DFT results

t-PbZr0.5Ti0.5O3(001) (space group P4mm) between Ni-terminated NiAl(001) electrodes in short circuit (16 cation planes thick, ending in (Zr,Ti)O2 below and PbO above, ordered alloy, CsCl-type NiAl strained to fit the film, abrupt single-domain model, polarized toward the top interface, planes counted from the interface that the polarization points away from) was studied in r2SCAN+rVV10 (remark: not checked against measurements), where its Bader charge averaged over the cations in cation plane 13 equals 2.46 e, its Bader charge averaged over the cations in cation plane 14 equals 1.40 e, its Bader charge averaged over the cations in cation plane 15 equals 2.46 e and its Bader charge averaged over the cations in cation plane 16 equals 0.92 e.

Within r2SCAN+rVV10, t-PbZr0.5Ti0.5O3(001) (space group P4mm) between Co-terminated CoAl(001) electrodes in short circuit (16 cation planes thick, ending in (Zr,Ti)O2 below and PbO above, ordered alloy, CsCl-type CoAl strained to fit the film, abrupt single-domain model, polarized away from the top interface, planes counted from the interface that the polarization points away from) (remark: not checked against measurements) is found to have a Bader charge averaged over the cations in cation plane 13 of 1.40 e, a Bader charge averaged over the cations in cation plane 14 of 2.47 e, a Bader charge averaged over the cations in cation plane 15 of 1.40 e and a Bader charge averaged over the cations in cation plane 16 of 2.11 e.